{"compound": "monoclinic Th2FeS5", "space_group": "C2/c", "method": "r2SCAN meta-GGA", "constant-volume specific heat (Cv, 298 K) [J/g·K]": 0.272}